Simulation summary

HfS2, isolated sheet, biaxial strain ε_∥ = +1.5% by PBEsol → lowest optical phonon frequency at Γ (imaginary shown as negative) 152.6 cm⁻¹